DFT results

amorphous In-Ga oxide (In:Ga = 1:2), O atom (neighbours Ga at 1.87 Å (which has 4 O), Ga at 1.89 Å (3 O), Ga at 1.92 Å (5 O); 3.05 Å from the defect) at an O vacancy with one H 2.5 Å away (charge 0; as H on metal; the missing O was bonded to 1 In and 3 Ga; the metals nearest to the vacant site are Ga at 1.8 Å, Ga at 2.0 Å, Ga at 2.3 Å, In at 2.6 Å and Ga at 3.2 Å) by r2SCAN meta-GGA (remark: not checked against measurements; a learned potential made the glass; this form is never the stable one in HSE06) → isotropic ¹⁷O hyperfine constant a<sub>iso</sub> -41.8 MHz, oxygen-17 principal hyperfine parameter A of smallest magnitude -33.3 MHz, ¹⁷O hyperfine principal value (intermediate in magnitude) -33.6 MHz, ¹⁷O hyperfine principal value (largest in magnitude) -58.6 MHz